Simulation summary

- oxidative reaction of H₂O₂ with the Si–H bond of the silicon model cluster Si(SiH₃)₃–H in aqueous medium, 2 additional explicit water molecules, 1 M etchant, stepwise oxidation: LC-ωPBE-D3(BJ)/SMD//B3LYP-D4 (remark: this method missed its lab check) Gibbs energy of the reactant complex relative to the separated reactants (25 °C) 26.6 kJ/mol, Gibbs energy of the first transition state relative to the separated reactants (Si-O forms, 25 °C) 132.1 kJ/mol, Gibbs energy of the intermediate relative to the separated reactants (adduct, 25 °C) 125.8 kJ/mol, Gibbs energy of the second transition state relative to the separated reactants (H-O forms, Si-H breaks and O-O breaks, 25 °C) 161.9 kJ/mol, Gibbs energy of the product complex relative to the separated reactants (25 °C) -383.5 kJ/mol